Computed values

Ti2VSi2Ge (space group Cmmm, no. 65), (010) surface, 12.8 Å slab; optPBE-vdW; density of states within about 0.2 eV of the Fermi level: 0.654 states/eV per atom
W5Mo4 (space group C2/m, no. 12); HSE06; density of states within about 0.2 eV of the Fermi level: 0.361 states/eV per atom
Ba2PtSi (space group Amm2, no. 38); optB86b-vdW; density of states within about 0.2 eV of the Fermi level: 0.565 states/eV per atom
Pd5Au2Sb (space group I4/mmm, no. 139), (100) surface, 6.1 Å slab; PBEsol; density of states within about 0.2 eV of the Fermi level: 0.602 states/eV per atom
MgZr3N4 (space group I4/mmm, no. 139), (100) surface, 6.8 Å slab; HISS; density of states within about 0.2 eV of the Fermi level: 0.127 states/eV per atom
RuCoNi2 (space group P-6m2, no. 187), (11-20) surface, 7.6 Å slab; BEEF-vdW; density of states within about 0.2 eV of the Fermi level: 1.555 states/eV per atom; spin polarisation near the Fermi level: -35.99 %; largest spin moment on one atom: 1.913 μB
LaGa3 (space group C2/m), (100) surface, 10.9 Å film; PBEsol; density of states within about 0.2 eV of the Fermi level: 0.370 states/eV per atom
PtTe (space group P42/mmc, no. 131); mBEEF; density of states within about 0.2 eV of the Fermi level: 0.124 states/eV per atom
HfTiS2Se2 (space group P2/m), sheet, 2 layers; LDA (VWN); density of states within about 0.2 eV of the Fermi level: 0.132 states/eV per atom
MgY2Se3, (001)-oriented slab, around 9 Å in thickness, indices relative to the ordered structure's axes; LDA; density of states within about 0.2 eV of the Fermi level: 0.540 states/eV per atom
Fe2Pt5Ni3 (space group P4/mmm, no. 123); r2SCAN; density of states within about 0.2 eV of the Fermi level: 0.929 states/eV per atom; spin polarisation near the Fermi level: -65.96 %; largest spin moment on one atom: 3.311 μB
PtTe5, (100)-oriented slab, ca. 10 Å thick, outermost tellurium exchanged for selenium; HSE06; density of states within about 0.2 eV of the Fermi level: 0.354 states/eV per atom